* GaN, defect pair of a H interstitial defect and Mn substituting for Ga, charge state 0, total spin 5/2, approximate point group C3v: DD-PBE0 on HSE06 geometries N↑ − N↓ summed over all Ga atoms 0.10 electrons, N↑ − N↓ summed over all H atoms 0.12 electrons, N↑ − N↓ summed over all Mn atoms 4.36 electrons, N↑ − N↓ summed over all N atoms 0.41 electrons